Q: What does HSE06 give for Li2SrSiO4 [P3121]?
A: The calculated Eg is 6.47 eV.

Q: What does HSE06 give for SrHI [P4/nmm]?
A: The calculated Eg is 4.09 eV.

Q: What does r2SCAN give for HfTa3C4 [Pm-3m]?
A: The calculated Eg is 0.00 eV.

Q: What does HSE06 give for InSiS3 [P-31m]?
A: The calculated Eg is 2.23 eV.